DFT results

Crystal, Symmetry, Theory, Result
HoAsS, #62, PBE, compression modulus 85 GPa
potassium manganese chloride (KMnCl₃), #62, r2SCAN, V/N 24.5 A^3/atom
RbF₃, #166, PBE0, PBE0 band gap 5.19 eV
zircon-type europium arsenate, -, PBE, E_f -2.06 eV/atom